ordered Sn0.4375Ge0.375Si0.1875 (space group No. 6), neutral antisite tin on the silicon sublattice (site 1 of 3), relative to the pure elements, supercell of 32 atoms; PET-MAD-S 1.6 (machine-learned potential); formation energy: -0.10 eV